Computed values

Within HSE06+D3, Y12In11GaS36 in #6 is found to have a calculated Eg of 2.99 eV.
the Ag3Sn2Te4 (100) surface in #15 was studied in r2SCAN+rVV10, where its specific surface energy equals 0.41 J/m².
Dy2GaSi in #11 was studied in r2SCAN meta-GGA, where its cell volume per atom equals 22.6 Å³ per atom.
PrMg3Ni in Cmmm was studied in r2SCAN meta-GGA, where its enthalpy of formation equals -0.15 eV atom⁻¹.
SrHf(PO4)2 in C2/m (face: (3 1 2)) was studied in a learned potential, on slabs that it relaxed and DFT didn't, where its ⟨γ⟩_Wulff (MLIP-relaxed slabs, not DFT-relaxed) equals 0.91 J/m², its fractional contribution of the dominant facet family to the Wulff surface area, using MLFF-relaxed rather than DFT-relaxed slabs equals 48 %, its Wulff shape flatness (MLIP-relaxed slabs, no DFT relaxation) equals 1.34, its equilibrium crystal shape (ECS) elongation from MLFF-relaxed slabs without DFT relaxation equals 1.2, its Wulff particle sphericity Ψ (surface slabs relaxed by a machine-learning force field, not DFT) equals 0.87 and its area fraction of {312} facets in the Wulff shape (MLIP-relaxed slabs, no DFT relaxation) equals 0.00 %.
BaB4S7 in #31 was studied in r2SCAN+rVV10, where its cell volume per atom equals 16.5 Å³ per atom.
Ti3VN4 in #221 was studied in r2SCAN meta-GGA, where its largest local moment equals 1.53 Bohr magnetons, its magnetisation μ0M equals 0.00 T, its abs(P(EF)) equals 0.00 % and its energy gain of the FM state over the most stable alternative spin configuration equals -223 meV per magnetic atom.
ordered InSe0.5S0.5 in #160 was studied in the study of doping limits (r2SCAN+rVV10, against HSE06's band edges), where its p-type Fermi-level pinning energy above the valence-band maximum equals -0.16 eV and its n-type doping limit below the conduction band minimum equals -0.66 eV.
the NdCu9Sn4 (001) surface in #140 was studied in RPBE, where its DFT-RPBE adsorption energy E_ads of H equals -0.13 eV, its DFT-RPBE adsorption energy E_ads of O equals 0.06 eV and its hydrogen adsorption energy minus oxygen adsorption energy calculated with the RPBE functional equals -0.19 eV.
the KGdMo2O8 (010) surface in #60 was studied in r2SCAN meta-GGA, where its specific surface energy equals 0.25 J/m².
The (10-10) surface of TiAs in P63/mmc was studied in r2SCAN meta-GGA, where its r2SCAN energy change on adsorption of H2 without dissociation equals -0.20 eV.
Within r2SCAN+rVV10, LaBiO4 in #14 is found to have a magnetic moment of 0.00 μ_B/atom.